According to TASK, V_O + 2 H near the a-Al2O3/a-InGa3Zn2O8 interface (depth in a-InGa3Zn2O8 = 0.8 Å, relative to interface 2) (remark: one site in one model; the glass itself may hold the carrier; the passivant doesn't stay bonded at the defect; an unsure charge correction; the same calculation in HSE06 missed its lab check) has an E(+4/+2) − E_V, with E_V of amorphous InGa3Zn2O8 of 2.06 eV.
According to TASK, N-decorated O vacancy near the interface of amorphous HfO2 on amorphous InGa3Zn2O8 (depth in a-InGa3Zn2O8 = 6.3 Å, relative to interface 1) (remark: one site in one model; the glass itself may hold the carrier; the same calculation in HSE06 missed its lab check) has an E(+1/0) − E_V, with E_V of amorphous InGa3Zn2O8 of 0.51 eV.